Simulation summary

crystal & case & theory & d(Te–N) [angstrom] & d(Te–O) [angstrom] & N–Te–O angle [degrees] \\
\hline
gaseous Te(NMe2)(OH) & name: (dimethylamido)(hydroxo)tellurium & ωB97X-D3(BJ) & 1.968 & 1.973 & 101 \\